{"formula": "low-density a-InGaZnO₄ (ρ = 5.24 g/cm³)", "case": "metal with a share of the trapped electrons at an O vacancy holding one H (charge -1; with two electrons trapped on metals)", "xc": "HSE06 ΔSCF on r2SCAN geometries", "remark": "not checked against measurements; a learned potential made the glass; without the cell's charged background, about 0.2 eV higher per unit of positive charge; some sites may ionize in a larger cell; some sites include a lasting rearrangement of the glass; most sites are probably less stable than at charge +1", "In 3d XPS binding-energy shift from the element's average in the defect-free film (mean over 23 In-occupied sites) [eV]": -0.49, "lowest In 3d binding energy shift among 23 In sites with respect to the In average in the defect-free film [eV]": -1.45, "In 3d chemical shift with respect to the average In 3d binding energy in the defect-free film, highest of 23 sites where that atom is indium [eV]": 0.48, "ΔE_B(In 3d) relative to the In average in the defect-free film (mean of the 12 sites coordinated to 3 O) [eV]": -0.41, "ΔE_B(In 3d) relative to the In average in the defect-free film (mean of the 9 sites coordinated to 4 O) [eV]": -0.69}